{"formula": "regular Al-O bond near the a-ZrO₂/a-Al₂O₃ interface", "case": "1.0 Å into the amorphous Al2O3 from interface 1, total charge 0, reaction: Al-O + H2 → Al-H + H-O", "xc": "r²SCAN + harmonic transition-state theory", "remark": "one path at one site in one model; only H's modes are counted, with one too many at the saddle; no tunnelling; not checked against measurements", "forward kinetic isotope effect, kH/kD, at 125 °C": 1.3, "forward kinetic isotope effect, kH/kD, at 400 °C": 1.2, "hydrogen/deuterium rate ratio of the back reaction at 125 °C": 1.2, "hydrogen/deuterium rate ratio of the back reaction at 400 °C": 1.0}
{"formula": "an O vacancy near the interface of monoclinic HfO2(001) on amorphous SiO2", "case": "0.2 Å into the monoclinic HfO2 from interface 1, total charge +1, reaction: H in the O vacancy → the vacancy + H on a nearby anion", "xc": "r²SCAN + harmonic transition-state theory", "remark": "one path at one site in one model; a route with other bond changes is lower; only H's modes are counted; no tunnelling; not checked against measurements", "forward kinetic isotope effect, kH/kD, at 125 °C": 2.1, "forward kinetic isotope effect, kH/kD, at 400 °C": 1.7, "hydrogen/deuterium rate ratio of the back reaction at 125 °C": 4.1, "hydrogen/deuterium rate ratio of the back reaction at 400 °C": 2.5}